{"compound": "Cd4Mg3Se2Te5", "space_group": "R3m, rhombohedral", "method": "DFT-r2SCAN", "effective mass of electrons [m₀]": 0.17}
{"compound": "CsKIn2O2", "space_group": "Cm, monoclinic", "method": "DFT (LDA)", "effective mass of electrons [m₀]": 0.45}
{"compound": "Mg4Zn2GeO8", "space_group": "I4/mmm, tetragonal", "method": "DFT-r2SCAN", "effective mass of electrons [m₀]": 0.31}
{"compound": "Ag2Ga2SeTe3", "space_group": "C2, monoclinic", "method": "DFT-PBEsol", "remark": "doubtful: the gap is so narrow that the bands may be inverted", "effective mass of electrons [m₀]": 0.04}
{"compound": "K2NaLiS2", "space_group": "P-4m2, tetragonal", "method": "rMGGAC", "effective mass of electrons [m₀]": 0.37}
{"compound": "In2GaSb3", "space_group": "I-4m2, tetragonal", "method": "DFT-HSE06", "remark": "doubtful: the gap is so narrow that the bands may be inverted", "effective mass of electrons [m₀]": 0.02}
{"compound": "Cd4ZnS4Se", "space_group": "R3m, rhombohedral", "method": "rev-vdW-DF2", "effective mass of electrons [m₀]": 0.10}
{"compound": "Mg2YNbO6", "space_group": "R3, rhombohedral", "method": "DFT-PBEsol", "remark": "doubtful", "effective mass of electrons [m₀]": 2.01}
{"compound": "Ga4Al2P3As3", "space_group": "P-4m2, tetragonal", "method": "r²SCAN+D4", "effective mass of electrons [m₀]": 0.31}
{"compound": "HfZrTiS6", "space_group": "P3m1", "method": "DFT (LDA)", "remark": "doubtful: the gap is so narrow that the bands may be inverted", "effective mass of electrons [m₀]": 0.91}
{"compound": "Li2BaCaP2", "space_group": "P-3m1, trigonal", "method": "optB88-vdW", "effective mass of electrons [m₀]": 0.46}
{"compound": "Mg2GeZn2O5", "space_group": "R3m, rhombohedral", "method": "HSEsol+SOC", "effective mass of electrons [m₀]": 0.75}
{"compound": "Cs2K2NaLi3Te4", "space_group": "Fmm2, orthorhombic", "method": "DFT-PBEsol", "effective mass of electrons [m₀]": 0.24}
{"compound": "Zn5S2Te3", "space_group": "Imm2, orthorhombic", "method": "DFT-PBEsol", "effective mass of electrons [m₀]": 0.11}
{"compound": "Pb6SSeTe4", "space_group": "P3m1, trigonal", "method": "rVV10", "remark": "doubtful", "effective mass of electrons [m₀]": 0.13}
{"compound": "KRbLi2Cd2O4", "space_group": "Cm, monoclinic", "method": "r²SCAN-L", "effective mass of electrons [m₀]": 0.32}
{"compound": "Sn2Sb2Te5", "space_group": "P-3m1, trigonal", "method": "mBEEF", "effective mass of electrons [m₀]": 0.09}
{"compound": "barium aluminum niobate", "space_group": "Fm-3m, cubic", "method": "DFT (LDA)", "remark": "doubtful", "effective mass of electrons [m₀]": 0.92}
{"compound": "AlNbO4", "space_group": "F-43m", "method": "DFT-PBEsol", "effective mass of electrons [m₀]": 2.30}
{"compound": "SnSi9", "space_group": "I-4, tetragonal", "method": "GFN1-xTB (tight binding)", "remark": "doubtful", "effective mass of electrons [m₀]": 0.41}
{"compound": "Ga2IBr", "space_group": "C2/m, monoclinic", "method": "DFT (LDA)", "remark": "doubtful: the gap is so narrow that the bands may be inverted", "effective mass of electrons [m₀]": 0.09}
{"compound": "HfSnGe2O8", "space_group": "Pmmm, orthorhombic", "method": "AM05", "effective mass of electrons [m₀]": 0.28}
{"compound": "Al4GeSiO10", "space_group": "Amm2, orthorhombic", "method": "DFT-PBEsol", "effective mass of electrons [m₀]": 0.56}
{"compound": "strontium hexafluorogermanate", "space_group": "R-3, rhombohedral", "method": "DFT-PBEsol", "effective mass of electrons [m₀]": 0.67}